With r2SCAN+rVV10 shifted to the HSE06 gap, we obtain for Cl8Pb2Pu (No. 12) a refractive index at long wavelengths of 2.01, an electronic permittivity of 4.04, a refractive index at 589 nm of 2.11, a birefringence at long wavelengths of 0.127, a birefringence at 589 nm of 0.178 and an onset of direct absorption at 1 per μm of 2.30 eV.

Calculations on SrYMnS4 (P-1) with r2SCAN shifted to the HSE06 gap yield a refractive index at long wavelengths of 2.56, an electronic permittivity of 6.58, a refractive index at 589 nm of 2.65, a birefringence at long wavelengths of 0.380, a birefringence at 589 nm of 0.695 and an onset of direct absorption at 1 per μm of 1.70 eV.

With r2SCAN+U shifted to the HSE06 gap, we obtain for Cl5CuKV (No. 15) a refractive index at long wavelengths of 2.11, an electronic permittivity of 4.49, a refractive index at 589 nm of 2.25, a birefringence at long wavelengths of 0.353, a birefringence at 589 nm of 0.733 and an onset of direct absorption at 1 per μm of 1.71 eV.

Calculations on F6KRb2 (No. 38) with r2SCAN shifted to the HSE06 gap yield a refractive index at long wavelengths of 1.52, an electronic permittivity of 2.36, a refractive index at 589 nm of 1.56, a birefringence at long wavelengths of 0.516, a birefringence at 589 nm of 0.635 and a Abbe number of 15.